[HSE06] Li₂BeCO₄ (I4̄): theoretical smallest valence-to-conduction band separation at the same k-point = 9.34 eV
[r2SCAN+U] ilmenite-type MnGeO₃ (R3̄): density = 5.57 g cm⁻³, decomposition energy (negative if stable) = -17 meV/atom; vs lab value: MnGeO3 (orthopyroxene, Pbca): density = 4.777 g/cm³ (calculated from lattice constants, X-ray diffraction)
[r2SCAN+D4] WO₂(TeO₃) (P1̄): density = 6.75 g cm⁻³, decomposition energy (negative if stable) = 29 meV/atom
[r2SCAN] LiCrSe₂ (P6₃mc): net magnetic moment μ = 0.8 Bohr magnetons per atom
[r2SCAN] RbCuCr₂O₈ (C2/m) (remark: the magnetic order is undecided): maximum atomic magnetic moment μ_max = 1.01 μ_B, spontaneous magnetization = 0.13 T, min(E_non-FM) − EFM = 0.0 meV per magnetic atom
[r2SCAN] Cr₂Ir₃ (P3̄m1): bulk modulus B = 261 GPa
[PBE] VFe₅Si₂ (P4/mmm): enthalpy of formation = -0.4 eV/atom
[r2SCAN] YPd₂Ge₂ (I4/mmm): volume per atom = 18 Å3/atom
[r2SCAN] GdYPb (P63/mmc): theoretical band-gap energy = 0.0 eV
[r2SCAN] RbLi₂YF₆ (P2₁): volume per atom = 13 Å3/atom
[HSE06 under pressure (with r2SCAN's cells and pressures)] CuBe₂AlSe₄ (I4̄): volume deformation potential aV of the HSE06 gap = 1.53 eV, change in the lowest direct HSE06 energy gap per unit volumetric strain = 1.53 eV
[r2SCAN] Rb₂PtTe (Cmcm): enthalpy of formation = -0.7 eV/atom
[r2SCAN+rVV10] Cs₃GaTe₃ (P6̄2m): decomposition energy (negative if stable) = 31 meV/atom
[r2SCAN] Sc₂ZrCl₄ (P2₁/m): decomposition energy (negative if stable) = 9 meV/atom
[PBE] IrTeBr (F4̄3m): net magnetic moment μ = 0.0 Bohr magnetons per atom
[PBE] LiAuSb (F-43m): volume per atom = 22 Å3/atom
[r2SCAN] Lu₂MoO₆ (I4̄2m): enthalpy of formation = -3.1 eV/atom
[HSE06+D3] TlBiO₂ (P4mm): theoretical smallest valence-to-conduction band separation at the same k-point = 2.42 eV, density = 9.85 g cm⁻³, decomposition energy (negative if stable) = 29 meV/atom
[r2SCAN+rVV10] KTaS₅ (P2₁): enthalpy of formation = -0.8 eV/atom
[PBE] Mn2PdPt (I4/mmm): volume per atom = 15 Å3/atom
[r2SCAN+U] CoCrO(PO₄) (Pnma): maximum atomic magnetic moment μ_max = 2.60 μ_B, spontaneous magnetization = 0.00 T, min(E_non-FM) − EFM = -23 meV per magnetic atom
[PBE] LiAlSe2 (Pna21): bulk modulus B = 36 GPa
[r2SCAN] Li₄GeO₄ (P1̄): enthalpy of formation = -2.1 eV/atom
[r2SCAN] KCd₂InSn (P4/nmm): volume per atom = 29 Å3/atom